Simulation summary

According to harmonic transition-state theory on RPBE//rev-vdW-DF2, the surface reaction CH2CH_ads → CH2_ads + CH_ads over Rh(100) has a 200 °C forward rate constant, log10(k/s⁻¹) of 1.9, a 300 °C forward rate constant, log10(k/s⁻¹) of 3.9, a 400 °C forward rate constant, log10(k/s⁻¹) of 5.3 and a log10 of the reverse rate coefficient in s⁻¹ per surface site at 300 °C, for unit coverages of the reacting species of 0.0.